{"compound": "amorphous SiO2 with 1.4 free OH per nm²", "system": "etch step (*O)3Si(OH) + HCl(g) → (*O)2SiCl(OH) + *OH (HCl breaking the Si-O back bond), at the Si that starts bonded to O at 1.62, O at 1.64, O at 1.64 and O at 1.66 Å, whose 1.66 Å bond breaks, 1.45 nm² cell", "method": "r²SCAN+rVV10", "remark": "one patch of a glass that a learned potential made; one site of one small amorphous model; the surface is metastable, as it has a lower form", "slab HOMO energy vs. vacuum before the reaction step [eV]": -8.00, "pre-reaction lowest unoccupied energy level of the slab with respect to vacuum [eV]": -2.21}
{"compound": "reduced-density amorphous InGaZnO4 (ρ = 5.24 g cm⁻³)", "system": "O atom (bonded to 1 In, 1 Ga and 1 Zn at 1.87 to 2.10 Å), defect-free, quenched sample 4", "method": "LAK on r²SCAN geometries", "remark": "such values missed their lab check; a learned potential made the glass", "electric quadrupole coupling constant C_Q of the O-17 nucleus [MHz]": 3.86}